Calculated properties

formula, space group, case, functional, theoretical band gap [eV]
ordered Ge0.5Sn0.25Si0.25O2, Pmmm, +1% [001] uniaxial strain, evGW0@PBEsol, 4.00
Ca2In, I4/mmm, -, r²SCAN+rVV10, 0.00
Co2Hf3Ge4, C2/m, -, HSE06 hybrid DFT, 0.00
TlVF8, Amm2, lattice parameters set to TlNbF8 values, GW (G₀W₀@r²SCAN), 4.06